First-principles data

Ga2AlN2P (space group Cm), neutral N vacancy (site 4 of 4), 24-atom cell, from the pure elements by SevenNet-l3i5 (machine-learned potential) => formation energy 2.04 eV
Bi1 Rh2 (space group Fm-3m, no. 225), neutral rhodium interstitial (Rh(i)), in the rhodium-rich limit, using a cell of 24 atoms by SevenNet-0 (machine-learned potential) => formation energy -0.78 eV
Zr2TiSnN4Cl4 (space group Fmm2), neutral Zr interstitial, 36-atom cell, from the pure elements by MACE-MPA-0+D3(BJ) (machine-learned potential) => formation energy -1.26 eV
Ga1 In5 P6 (space group P3m1, no. 156), neutral gallium interstitial (Ga(i)), 36-atom supercell, referenced to the pure elements by revPBE (remark: doubtful: it includes the strain energy of another functional's geometry) => formation energy 2.42 eV
Hf2CSn MAX phase, neutral missing tin atom (VSn), 32-atom supercell, referenced to the pure elements by r²SCAN (remark: doubtful) => formation energy 2.40 eV
ordered Sc0.6In0.4N (space group C2/m, no. 12), neutral nitrogen interstitial (N(i)), 30-atom supercell, referenced to the pure elements by GGA-PBEsol => formation energy 3.15 eV
Mo1 S6 Ta1 W1 (space group Cm, no. 8), neutral antisite tungsten on the sulfur sublattice (WS) (site 5 of 6), 27-atom supercell, referenced to the pure elements by PET-OMat-S (machine-learned potential) (remark: doubtful: it includes the strain energy of another functional's geometry) => formation energy 5.03 eV
Mg3 S2 Te2 Zn1 (space group Cmm2, no. 35), neutral missing tellurium atom (VTe), 32-atom supercell, referenced to the pure elements by LDA (remark: doubtful: it includes the strain energy of another functional's geometry) => formation energy 3.15 eV
Ga2AlSb3 (space group P3m1), neutral Al vacancy, 24-atom cell, from the pure elements by GGA-PBE => formation energy 2.03 eV
cubic Laves phase ScNi2, neutral antisite nickel on the scandium sublattice (NiSc), in the nickel-rich limit, using a cell of 24 atoms by MACE-MPA-0 (machine-learned potential) => formation energy -0.52 eV
Ni1 P4 Si3 (space group Fmm2, no. 42), neutral antisite phosphorus on the nickel sublattice (PNi), +0.75% biaxial (110) strain, 32-atom supercell, elemental reference states by GGA-PBE (remark: doubtful: it includes the strain energy of another functional's geometry) => formation energy 3.91 eV
Si3 W2 Zr3 (space group P6_3/mcm, no. 193), neutral antisite zirconium on the tungsten sublattice (ZrW), 32-atom supercell, referenced to the pure elements by GGA-PBEsol => formation energy -0.49 eV
Ge1 Si5 (space group Cmc2_1, no. 36), neutral missing silicon atom (VSi) (site 2 of 5), in the germanium-rich limit, using a cell of 36 atoms by LDA (remark: doubtful: it includes the strain energy of another functional's geometry) => formation energy 3.86 eV
MoN (space group P63/mmc), neutral O interstitial, 32-atom cell, N-rich by LDA (remark: doubtful: it includes the strain energy of another functional's geometry) => formation energy 2.65 eV
Mg6 O5 S1 (space group P2/m, no. 10), neutral missing magnesium atom (VMg) (site 2 of 4), 24-atom supercell, referenced to the pure elements by MACE-MPA-0 (machine-learned potential) => formation energy 3.92 eV
ordered W0.5Mo0.5S2 (space group P-6m2, no. 187), neutral missing sulfur atom (VS) (next to 3 W), 24-atom supercell, referenced to the pure elements by PBE+D3(BJ) => formation energy 3.44 eV